[r2SCAN] SnPtS4 (space group I41md): electronic DOS in a window of about ±0.4 eV centered on the Fermi energy = 0.511 states/eV per atom
[PBEsol] Ti3Au3Zn3Al2Ga (space group P-1), P-1 order with 56% unlike pairs: electronic DOS in a window of about ±0.4 eV centered on the Fermi energy = 0.591 states/eV per atom, configurational energy relative to the ordered P-1 structure containing 67% unlike pairs = -1.148 meV/atom
[r2SCAN] TaNbPd6 (space group P21/m): electronic DOS in a window of about ±0.4 eV centered on the Fermi energy = 0.527 states/eV per atom
[PBEsol] Sn5HgSe6 (space group C2/m): electronic DOS in a window of about ±0.4 eV centered on the Fermi energy = 0.278 states/eV per atom
[r2SCAN+D3(BJ)] tantalum(IV) sulfide (TaS2) (space group Pa-3): electronic DOS in a window of about ±0.4 eV centered on the Fermi energy = 0.816 states/eV per atom, relative energy E_rel (reference: P-6m2 structure) = 424.3 meV/atom
[MS-PBEl] R-phase NiTi (space group P-3): electronic DOS in a window of about ±0.4 eV centered on the Fermi energy = 1.088 states/eV per atom
[rev-vdW-DF2] InGa2S4 (space group Pm): electronic DOS in a window of about ±0.4 eV centered on the Fermi energy = 0.176 states/eV per atom
[r2SCAN+rVV10+SOC] Ti6NbAl5 (space group Cmmm): electronic DOS in a window of about ±0.4 eV centered on the Fermi energy = 0.773 states/eV per atom